According to PET-MAD-S 1.6+D3(BJ) (machine-learned potential), CdZnSSe [Cm] (+3% biaxial strain in the (010) plane) has an energy relative to the unstrained structure of 13.05 meV atom⁻¹ and a half-trace of the in-plane stress tensor (compression negative) of 3.012 GPa.

According to MACE-MPA-0 (machine-learned potential), Fe₂CoPd [Pmmm] (-0.5% biaxial strain in the (010) plane) has an energy relative to the unstrained structure of 0.257 meV atom⁻¹ and a half-trace of the in-plane stress tensor (compression negative) of -0.632 GPa.

According to PBE, Ge₃Si₅C₄ [Pm] (+2.4% biaxial strain in the (100) plane) (remark: doubtful) has an energy relative to the unstrained structure of 7.818 meV atom⁻¹.

At the MACE-MPA-0 (machine-learned potential) level, MgPd₃ [Cmmm] (-1.2% uniaxial strain along [001]) shows an energy relative to the unstrained structure of 0.520 meV atom⁻¹ and a σ_uniaxial (tensile > 0) of -0.920 GPa.

According to PBEsol, HfZr2NbO8 [Pmm2] (+2% biaxial strain in the (001) plane, other dimensions held) has an energy relative to the unstrained structure of 15.62 meV atom⁻¹ and a half-trace of the in-plane stress tensor (compression negative) of 11.57 GPa.

According to r2SCAN, wurtzite InAs [P6₃mc] (+0.75% shear strain between [1-100] and [11-20]) has an energy relative to the unstrained structure of 0.144 meV atom⁻¹ and a shear stress component of 0.213 GPa.

At the PET-OMat-S (machine-learned potential) level, HfTi₃Si₄ [Pm] (-4.5% uniaxial strain along [100], other dimensions held) shows an energy relative to the unstrained structure of 32.98 meV atom⁻¹ and a σ_uniaxial (tensile > 0) of -15.77 GPa.

According to PBEsol, YSc₄InN₆ [Cm] (+1.2% shear strain between [010] and [001]) has an energy relative to the unstrained structure of 0.718 meV atom⁻¹ and a shear stress component of 1.619 GPa.

According to MACE-MPA-0 (machine-learned potential), a sheet of BiTeI (+2% biaxial strain in its plane) has an energy relative to the unstrained structure of 4.257 meV atom⁻¹ and a mean in-plane stress (σxx + σyy)/2 (negative in compression) of 0.577 N/m.

At the PET-OMAD-S (machine-learned potential) level, NiSe [Fm3̄m] (+0.5% biaxial strain in the (001) plane) shows an energy relative to the unstrained structure of 0.679 meV atom⁻¹ and a half-trace of the in-plane stress tensor (compression negative) of 1.431 GPa.

According to PET-MAD-S 1.6+D3(BJ) (machine-learned potential), Al₂PSb [R3m] (-3% uniaxial strain along [0001]) has an energy relative to the unstrained structure of 7.963 meV atom⁻¹ and a σ_uniaxial (tensile > 0) of -3.447 GPa.

At the PET-OMAD-S (machine-learned potential) level, CsBiRe₂O₈ [P3̄m1] (+3% biaxial strain in the (0001) plane) shows an energy relative to the unstrained structure of 3.820 meV atom⁻¹ and a half-trace of the in-plane stress tensor (compression negative) of 0.953 GPa.

According to GFN1-xTB (tight binding), W₂Mo₂S₃Se₅ [P3m1] (+0.8% biaxial strain in the (0001) plane) has an energy relative to the unstrained structure of 1.361 meV atom⁻¹ and a half-trace of the in-plane stress tensor (compression negative) of 1.463 GPa.

At the r2SCAN level, Na₂SrGeS₄ [I4̄2m] (+3% uniaxial strain along [001]) shows an energy relative to the unstrained structure of 2.892 meV atom⁻¹ and a σ_uniaxial (tensile > 0) of 1.280 GPa.

According to PET-OMat-S (machine-learned potential), rutile SnO₂ [P4₂/mnm] (-1.5% biaxial strain in the (001) plane) has an energy relative to the unstrained structure of 4.747 meV atom⁻¹ and a half-trace of the in-plane stress tensor (compression negative) of -4.104 GPa.

At the PET-OMat-S (machine-learned potential) level, SnSi5Ge6 [Pm] (+3.6% shear strain between [010] and [100]) shows an energy relative to the unstrained structure of 4.554 meV atom⁻¹ and a shear stress component of 1.742 GPa.

According to Stillinger-Weber (force field), a two-dimensional crystal of W₂MoS₄Se₂ (+4% biaxial strain in its plane) has an energy relative to the unstrained structure of 38.46 meV atom⁻¹ and a mean in-plane stress (σxx + σyy)/2 (negative in compression) of 4.795 N/m.

At the PET-OMAD-S (machine-learned potential) level, SnSiGe2 [Cm] (-3% biaxial strain in the (100) plane) shows an energy relative to the unstrained structure of 16.49 meV atom⁻¹ and a half-trace of the in-plane stress tensor (compression negative) of -3.558 GPa.

According to PET-OMat-S (machine-learned potential), InGaPSb [P3m1] (+1.2% biaxial strain in the (0001) plane) has an energy relative to the unstrained structure of 2.846 meV atom⁻¹ and a half-trace of the in-plane stress tensor (compression negative) of 1.323 GPa.

According to SevenNet-l3i5 (machine-learned potential), CoNiCu [Imm2] (+2.4% shear strain between [010] and [100]) has an energy relative to the unstrained structure of 2.708 meV atom⁻¹ and a shear stress component of 3.311 GPa.

At the GFN1-xTB (tight binding) level, hcp Ru (+1.12% shear strain between [0001] and [1-100]) shows an energy relative to the unstrained structure of 0.745 meV atom⁻¹ and a shear stress component of 1.502 GPa.

At the SevenNet-l3i5+D3(BJ) (machine-learned potential) level, Li₂TaNbO₆ [R3] (+2% biaxial strain in the (0001) plane) shows an energy relative to the unstrained structure of 5.472 meV atom⁻¹ and a half-trace of the in-plane stress tensor (compression negative) of 4.035 GPa.

According to PBE, β-Ge3N4 [P63/m] (-1% biaxial strain in the (0001) plane) has an energy relative to the unstrained structure of 3.562 meV atom⁻¹ and a half-trace of the in-plane stress tensor (compression negative) of -3.994 GPa.

According to PBE, Bi₄NO₄Br [C2/m] (-1.5% uniaxial strain along [010]) has an energy relative to the unstrained structure of 1.558 meV atom⁻¹ and a σ_uniaxial (tensile > 0) of -1.700 GPa.

According to LDA, chalcopyrite CuBS₂ (-0.5% biaxial strain in the (001) plane) has an energy relative to the unstrained structure of 0.432 meV atom⁻¹ and a half-trace of the in-plane stress tensor (compression negative) of -1.033 GPa.

At the r2SCAN+D3(BJ) level, cubic CdTe (-0.75% biaxial strain in the (001) plane) shows an energy relative to the unstrained structure of 0.506 meV atom⁻¹ and a half-trace of the in-plane stress tensor (compression negative) of -0.305 GPa.

According to PET-MAD-S 1.6 (machine-learned potential), AuAlAsI [R3m] (+0.8% biaxial strain in the (0001) plane) has an energy relative to the unstrained structure of 1.069 meV atom⁻¹ and a half-trace of the in-plane stress tensor (compression negative) of 0.768 GPa.

According to MACE-MPA-0+D3(BJ) (machine-learned potential), O3-NaRhO₂ [R3̄m] (+3% biaxial strain in the (0001) plane, other dimensions held) has an energy relative to the unstrained structure of 19.92 meV atom⁻¹ and a half-trace of the in-plane stress tensor (compression negative) of 9.140 GPa.

At the PBEsol level, Ti3Ta5C4 [P3m1] (-1.5% uniaxial strain along [0001]) shows an energy relative to the unstrained structure of 3.636 meV atom⁻¹ and a σ_uniaxial (tensile > 0) of -5.562 GPa.

According to SevenNet-l3i5+D3(BJ) (machine-learned potential), GaAl₂BAs₄ [Cm] (+0.8% uniaxial strain along [100]) has an energy relative to the unstrained structure of 0.334 meV atom⁻¹ and a σ_uniaxial (tensile > 0) of 0.669 GPa.

At the PET-OMat-S (machine-learned potential) level, ReO3-type WO₃ (+0.5% biaxial strain in the (001) plane) shows an energy relative to the unstrained structure of 1.361 meV atom⁻¹ and a half-trace of the in-plane stress tensor (compression negative) of 3.009 GPa.

According to PBE, GaAlO₃ [R32] (+3.6% uniaxial strain along [0001], other dimensions held) has an energy relative to the unstrained structure of 13.39 meV atom⁻¹ and a σ_uniaxial (tensile > 0) of 12.88 GPa.